Relaxed structures from a DFT study of the aqueous cleavage of the Si-O bond of Si(CH2CH2CF3)(CH3)2-OSiH3 (a cluster model of a silylated oxide or low-k film) by HF2⁻; 3 further explicit waters

They can include metastable forms and fragments. Learned potentials proposed many of the starting structures.

The reactants' complex (5 C, 5 F, 20 H, 4 O and 2 Si atoms, charge -1, singlet), relaxed in B3LYP-D4 in a continuum of water:
36
pbc="F F F"
C 2.082 1.754 0.365
Si 0.695 1.739 -0.871
C 0.793 3.158 -2.07
C 0.613 0.12 -1.812
C 0.531 -1.123 -0.92
C 0.363 -2.406 -1.693
F -0.789 -2.443 -2.407
F 1.363 -2.622 -2.584
F 0.339 -3.491 -0.881
O -0.734 1.869 0.005
Si -2.314 2.239 -0.298
F 0.316 -3.76 2.59
F -1.817 -3.841 1.774
O -2.708 -1.307 1.278
O 1.362 -1.34 2.714
O -0.782 0.376 2.445
H 3.05 1.643 -0.152
H 1.985 0.93 1.088
H 2.098 2.703 0.924
H 1.725 3.098 -2.656
H 0.783 4.125 -1.54
H -0.053 3.145 -2.777
H -0.267 0.172 -2.476
H 1.499 0.064 -2.467
H -0.319 -1.071 -0.224
H 1.442 -1.243 -0.315
H -2.867 1.339 -1.34
H -2.429 3.643 -0.763
H -3.067 2.068 0.965
H -2.043 -0.73 1.716
H -2.394 -2.221 1.448
H -0.773 -3.806 2.171
H 0.992 -2.256 2.644
H 1.948 -1.246 1.948
H -0.633 0.927 1.653
H 0.012 -0.207 2.514

The products' complex (5 C, 5 F, 20 H, 4 O and 2 Si atoms, charge -1, singlet), relaxed in B3LYP-D4 in a continuum of water:
36
pbc="F F F"
C -2.785 1.532 -0.3
Si -1.555 0.912 -1.539
C -2.077 1.172 -3.298
C -1.058 -0.863 -1.235
C -0.472 -1.15 0.152
C -0.145 -2.607 0.362
F 0.424 -2.834 1.576
F 0.724 -3.094 -0.554
F -1.239 -3.405 0.307
O 3.327 -1.203 0.361
Si 3.394 -0.782 -1.225
F -0.182 1.817 -1.321
F 2.555 0.477 2.056
O 0.97 2.384 1.243
O 0.863 -0.623 3.694
O -0.913 1.487 3.132
H -3.009 2.598 -0.465
H -3.727 0.965 -0.396
H -2.416 1.408 0.73
H -2.983 0.581 -3.512
H -1.287 0.854 -3.998
H -2.308 2.233 -3.487
H -0.339 -1.15 -2.02
H -1.965 -1.471 -1.402
H -1.167 -0.87 0.958
H 0.461 -0.593 0.319
H 4.48 0.202 -1.491
H 3.672 -2.015 -2
H 2.119 -0.185 -1.699
H 3.018 -0.515 1.042
H 0.661 2.162 0.348
H 1.601 1.656 1.496
H 0.558 -1.429 3.251
H 1.541 -0.236 3.07
H -0.344 1.886 2.436
H -0.393 0.699 3.407

An intermediate (5 C, 5 F, 20 H, 4 O and 2 Si atoms, charge -1, singlet), relaxed in B3LYP-D4 in a continuum of water:
36
pbc="F F F"
C 0.725 -0.861 -2.07
Si 0.572 -1.017 -0.2
C 1.819 -1.992 0.817
C -0.802 -0.116 0.749
C -1.382 1.085 -0.004
C -2.408 1.859 0.78
F -1.925 2.351 1.948
F -3.497 1.119 1.109
F -2.877 2.93 0.087
O -0.54 -2.561 -0.441
Si -0.172 -4.151 -0.595
F 1.631 0.546 0
F -2.747 -1.989 -1.25
O 0.591 4.364 0.561
O 1.58 2.776 -1.589
O 1.577 2.263 2.037
H -0.272 -0.691 -2.51
H 1.099 -1.807 -2.494
H 1.388 -0.047 -2.395
H 2.329 -2.748 0.194
H 2.592 -1.348 1.258
H 1.312 -2.533 1.633
H -0.356 0.228 1.696
H -1.607 -0.817 1.012
H -0.599 1.806 -0.277
H -1.88 0.776 -0.936
H -1.337 -4.849 -1.2
H 0.116 -4.785 0.718
H 1.01 -4.365 -1.473
H -1.817 -2.22 -0.905
H 0.882 3.642 1.171
H -0.376 4.318 0.564
H 1.608 1.931 -1.092
H 1.216 3.41 -0.935
H 0.958 1.924 2.701
H 1.592 1.571 1.331
